Simulation summary

- Si (No. 227), perfect 60° dislocation with an interstitial Au at its core,, Burgers vector 1/2⟨110⟩, line along ⟨110⟩, glide plane (111), core structure: glide set, with a 5/7 ring and its core atoms paired along the line, one defect per 15.4 Å of line: r²SCAN shortest interatomic distance from Au in the bulk crystal (charge state +1) 2.45 Å, q_Löwdin(Au), bulk, defect charge +1 0.77 e
- Pt (No. 225), Au solute substituting for Pt at the 60° dislocation with Burgers vector 1/2⟨110⟩, Burgers vector 1/2⟨110⟩, line along ⟨110⟩, glide plane (111), one defect per 8.3 Å of line: PBEsol nearest-neighbor distance of Au at the dislocation core 2.71 Å, net charge of Au at the dislocation core from Löwdin population analysis 0.40 e, separation between the most favourable binding site and the centre of the dislocation core 2.2 Å, excess Voronoi volume of its most stable site in the clean dislocation core 7.7 %